pristine Si–Co–Si-terminated (111) surface of CoSi2, etch step CF4(g) → CF3 (on 1 Co) + F (on 1 Si) (CF4 breaking its C-F bond), 1.10 nm² cell / rev-vdW-DF2//r²SCAN+rVV10 (remark: not checked against measurements) / binding energy of the reactant on the surface before reaction (negative if bound): -0.13 eV / reaction energy relative to the separated reactants: -1.04 eV / reaction energy of the same dissociation from separated reactants to the lowest-energy product found (bonding may differ from the equation): -1.31 eV
fluorinated α-Al2O3(0001), with 15.3 F per nm², ligand transfer F* + Al(CH3)3 → CH3* + AlF(CH3)2, which hands CH3 to a top Al atom (originally bonded to 3 O and 3 F; already with 1 CH3 in place of as many F), 1.37 nm² cell / r²SCAN+rVV10 / zero-point vibrational energy correction to the adsorption energy before reaction: 0.02 eV
short-circuited Pt(001)/PbTiO3(001)/Pt(001) capacitor with a tetragonal P4mm film, 17 cation planes thick, ending in TiO2, fcc Pt strained to fit the film, abrupt single-domain model, with Al in place of all the outermost cations at its top interface, polarized toward the top interface, reached by spontaneous reversal from the opposite polarity, planes counted from the interface that the polarization points away from / r²SCAN+rVV10 (remark: not checked against measurements) / local cation–anion polar displacement normal to the interface at cation plane 7: 0.28 Å / local cation–anion polar displacement normal to the interface at cation plane 8: 0.36 Å / local cation–anion polar displacement normal to the interface at cation plane 9: 0.28 Å / local cation–anion polar displacement normal to the interface at cation plane 10: 0.36 Å / local cation–anion polar displacement normal to the interface at cation plane 11: 0.28 Å / local cation–anion polar displacement normal to the interface at cation plane 12: 0.36 Å
additional O atom in a-Ti60Ni40, mean over cells, no tunneling / PBEsol + harmonic transition-state theory on rescaled r²SCAN geometries and vibrations (remark: not checked against measurements; for H in metallic glasses such barriers are mostly above the measured ones; a learned potential made the glass; may be off by several orders of magnitude) / log₁₀(D/m² s⁻¹) at 25 °C: -43.9 / log₁₀(D/m² s⁻¹) at 100 °C: -36.4 / log₁₀(D/m² s⁻¹) at 400 °C: -23.1